Calculated properties

MoSbS4 [P-1], element: Sb / r2SCAN+rVV10 / difference between the highest and lowest ¹²¹Sb site isomer shifts 0.00 mm/s / ¹²¹Sb quadrupole coupling constant 1.70 mm/s